r2SCAN + spin-orbit coupling predicts that NiIrAu (P4/nmm, #129) has an orbital moment μL of Ir for spins parallel to the c axis of 0.070 Bohr magnetons, a Ni orbital magnetic moment (spin quantization axis along a) of 0.035 Bohr magnetons and an Ir orbital magnetic moment (spin quantization axis along a) of 0.048 Bohr magnetons.
r2SCAN + spin-orbit coupling predicts that BaMn₂Sn₂ (I4/mmm, #139) has an orbital moment μL of Mn for spins parallel to the c axis of 0.022 Bohr magnetons and a Mn orbital magnetic moment (spin quantization axis along a) of 0.010 Bohr magnetons.
r2SCAN + spin-orbit coupling gives Hf₂Fe₃Si (P6₃/mmc, #194) an orbital moment μL of Hf for spins parallel to the c axis of -0.039 Bohr magnetons, an orbital moment μL of Si for spins parallel to the c axis of -0.001 Bohr magnetons, a Hf orbital magnetic moment (spin quantization axis along a) of -0.047 Bohr magnetons and a Si orbital magnetic moment (spin quantization axis along a) of -0.004 Bohr magnetons.
r2SCAN + spin-orbit coupling predicts that Nb2Co2Ga (P4/mbm) has an orbital moment μL of Nb for spins parallel to the c axis of 0.006 Bohr magnetons.
r2SCAN + spin-orbit coupling predicts that Co₄PdPt₅ (P4/mmm, #123) has an orbital moment μL of Pd for spins parallel to the c axis of 0.020 Bohr magnetons and a Pd orbital magnetic moment (spin quantization axis along a) of -0.005 Bohr magnetons.
r2SCAN + spin-orbit coupling gives FeAuSn₂ (P3̄m1, #164) an iron orbital moment m_orb for the [−0.23 −0.45 1] spin direction of 0.077 Bohr magnetons and a gold orbital moment m_orb for the [−0.23 −0.45 1] spin direction of 0.002 Bohr magnetons.
r2SCAN + spin-orbit coupling predicts that Sr₄As₂N (I4/mmm, #139) has an orbital moment μL of N for spins parallel to the c axis of -0.017 Bohr magnetons.
r2SCAN + spin-orbit coupling predicts that In₂Cr₂TiS₆ (C2/m, #12) has a chromium orbital moment m_orb for the [0.97 1 −0.71] spin direction of -0.017 Bohr magnetons and a chromium orbital moment m_orb for the [1 −0.18 0.46] spin direction of -0.016 Bohr magnetons.
r2SCAN + spin-orbit coupling predicts that MgMnZn₄ (F4̄3m, #216) has a Mn orbital magnetic moment (spin quantization axis along [1 1̄ 1]) of 0.010 Bohr magnetons and a Mn orbital magnetic moment (spin quantization axis along [110]) of 0.013 Bohr magnetons.
r2SCAN + spin-orbit coupling gives rubidium tetrafluoroferrate(III) (Pbcm, #57) a Fe orbital magnetic moment (spin quantization axis along a) of 0.011 Bohr magnetons and an orbital moment μL of Fe for spins parallel to the c axis of 0.013 Bohr magnetons.
r2SCAN + spin-orbit coupling gives VWCo6 (P-6m2) an orbital moment μL of W for spins parallel to the c axis of 0.000 Bohr magnetons and a W orbital magnetic moment (spin quantization axis along a) of 0.009 Bohr magnetons.
r2SCAN + spin-orbit coupling gives YFeGa (C2/m, #12) an yttrium orbital moment m_orb for the [−0.08 0 1] spin direction of -0.006 Bohr magnetons, an iron orbital moment m_orb for the [−0.08 0 1] spin direction of 0.052 Bohr magnetons, a gallium orbital moment m_orb for the [−0.08 0 1] spin direction of -0.002 Bohr magnetons, an yttrium orbital moment m_orb for the [1 0 0.82] spin direction of -0.005 Bohr magnetons, an iron orbital moment m_orb for the [1 0 0.82] spin direction of 0.048 Bohr magnetons and a gallium orbital moment m_orb for the [1 0 0.82] spin direction of 0.001 Bohr magnetons.
r2SCAN + spin-orbit coupling gives Y2BiFeO7 (Imma) an orbital magnetic moment of iron with spins along the b axis of 0.017 Bohr magnetons and an orbital moment μL of Fe for spins parallel to the c axis of 0.015 Bohr magnetons.
r2SCAN + spin-orbit coupling gives Rb₃FeO₃ (C2/m, #12) a Fe orbital magnetic moment (spin quantization axis along [2 0 1̄]) of 0.017 Bohr magnetons and an iron orbital moment m_orb for the [0.58 0 1] spin direction of 0.017 Bohr magnetons.
r2SCAN + spin-orbit coupling gives TaMnFe (Imma, #74) an orbital magnetic moment of tantalum with spins along the b axis of -0.018 Bohr magnetons, an orbital magnetic moment of manganese with spins along the b axis of -0.004 Bohr magnetons, an orbital moment μL of Ta for spins parallel to the c axis of -0.016 Bohr magnetons and an orbital moment μL of Mn for spins parallel to the c axis of -0.004 Bohr magnetons.
r2SCAN + spin-orbit coupling predicts that CrTeSe (P3m1, #156) has an orbital moment μL of Cr for spins parallel to the c axis of -0.004 Bohr magnetons, an orbital moment μL of Te for spins parallel to the c axis of 0.010 Bohr magnetons, an orbital moment μL of Se for spins parallel to the c axis of 0.005 Bohr magnetons, a Cr orbital magnetic moment (spin quantization axis along a) of 0.011 Bohr magnetons, a Te orbital magnetic moment (spin quantization axis along a) of 0.013 Bohr magnetons and a Se orbital magnetic moment (spin quantization axis along a) of 0.005 Bohr magnetons.
r2SCAN + spin-orbit coupling gives NbFeB₂ (Pnma, #62) a Fe orbital magnetic moment (spin quantization axis along a) of 0.049 Bohr magnetons.
r2SCAN + spin-orbit coupling predicts that Zr₃Mn₂In₃ (P6̄2m, #189) has an orbital moment μL of Zr for spins parallel to the c axis of -0.023 Bohr magnetons, an orbital moment μL of Mn for spins parallel to the c axis of 0.004 Bohr magnetons, a Zr orbital magnetic moment (spin quantization axis along a) of -0.022 Bohr magnetons and a Mn orbital magnetic moment (spin quantization axis along a) of 0.003 Bohr magnetons.
r2SCAN + spin-orbit coupling gives Mn₂Pd₃Au₂ (C2/m, #12) an orbital magnetic moment of manganese with spins along the b axis of 0.011 Bohr magnetons, a manganese orbital moment m_orb for the [1 0 −0.41] spin direction of 0.015 Bohr magnetons and a gold orbital moment m_orb for the [1 0 −0.41] spin direction of 0.003 Bohr magnetons.
r2SCAN + spin-orbit coupling gives VFe₂AlB₄ (Pmmm, #47) an orbital moment μL of Fe for spins parallel to the c axis of 0.011 Bohr magnetons and an orbital magnetic moment of iron with spins along the b axis of 0.015 Bohr magnetons.
r2SCAN + spin-orbit coupling gives CaCr₂As₂ (I4/mmm, #139) an orbital moment μL of Cr for spins parallel to the c axis of -0.006 Bohr magnetons and a Cr orbital magnetic moment (spin quantization axis along a) of -0.011 Bohr magnetons.
r2SCAN + spin-orbit coupling gives Cr₆GaAs (R3̄, #148) an orbital moment μL of Cr for spins parallel to the c axis of -0.008 Bohr magnetons and a Cr orbital magnetic moment (spin quantization axis along a) of -0.010 Bohr magnetons.
r2SCAN + spin-orbit coupling predicts that Sc₂Fe₂B₂C (C2/m, #12) has an orbital magnetic moment of iron with spins along the b axis of 0.009 Bohr magnetons and an iron orbital moment m_orb for the [1 0 −0.40] spin direction of 0.007 Bohr magnetons.
r2SCAN + spin-orbit coupling gives NiPtZn (C2/m, #12) a platinum orbital moment m_orb for the [1 0 0.44] spin direction of 0.032 Bohr magnetons and an orbital magnetic moment of platinum with spins along the b axis of 0.028 Bohr magnetons.
r2SCAN + spin-orbit coupling predicts that Ni₂Pd₅Au₅ (C2/m, #12) has a Ni orbital magnetic moment (spin quantization axis along [403]) of 0.075 Bohr magnetons.
r2SCAN + spin-orbit coupling gives Ti4NbNi (P4/mmm) a Ni orbital magnetic moment (spin quantization axis along a) of 0.021 Bohr magnetons.
r2SCAN + spin-orbit coupling gives MoFe₁₄Al (Cmmm, #65) an orbital moment μL of Mo for spins parallel to the c axis of 0.016 Bohr magnetons and an orbital magnetic moment of molybdenum with spins along the b axis of 0.005 Bohr magnetons.
r2SCAN + spin-orbit coupling predicts that NiRh₄ZnGa₂ (P4/mmm, #123) has an orbital moment μL of Rh for spins parallel to the c axis of 0.016 Bohr magnetons and a Rh orbital magnetic moment (spin quantization axis along a) of 0.014 Bohr magnetons.
r2SCAN + spin-orbit coupling predicts that MnCo₃ (I4/mmm, #139) has an orbital moment μL of Mn for spins parallel to the c axis of 0.015 Bohr magnetons and a Mn orbital magnetic moment (spin quantization axis along a) of 0.015 Bohr magnetons.
r2SCAN + spin-orbit coupling predicts that MnPd₇Sb₂As₂ (I4/mmm, #139) has an orbital moment μL of Mn for spins parallel to the c axis of 0.013 Bohr magnetons and a Mn orbital magnetic moment (spin quantization axis along a) of 0.013 Bohr magnetons.
r2SCAN + spin-orbit coupling predicts that KGdTeSe (R3m, #160) has an orbital magnetic moment of gadolinium with spins along the b axis of 0.019 Bohr magnetons.
r2SCAN + spin-orbit coupling predicts that Li₃MnTaO₆ (C2, #5) has a Mn orbital magnetic moment (spin quantization axis along [104]) of -0.013 Bohr magnetons and an orbital magnetic moment of manganese with spins along the b axis of -0.017 Bohr magnetons.